Calculated properties

[Ga(C4H3O6)(H2O)3] in water, octahedral, singlet, ligand bound by 1 alcohol O and 2 carboxyl O, protonated at alcohol O; ligand, in any protonation state: L-tartrate by ωB97M-V/SMD//B3LYP-D4 with no outer waters → intrinsic atomic orbital charge on Ga 1.31 e, intrinsic atomic orbital charge on the L-tartrate ligand -2.00 e, mean intrinsic atomic orbital charge per water ligand 0.23 e, intrinsic atomic orbital charge on the most positive H 0.451 e
[Ga(OH)2(H2O)4]⁺ dissolved in water, six-coordinate octahedral, total spin 0 by ωB97M-V/SMD//B3LYP-D4 with no outer waters → intrinsic atomic orbital charge on Ga 1.33 e, mean intrinsic atomic orbital charge per water ligand 0.20 e, mean intrinsic atomic orbital charge per hydroxide ligand -0.56 e, intrinsic atomic orbital charge on the most positive H 0.440 e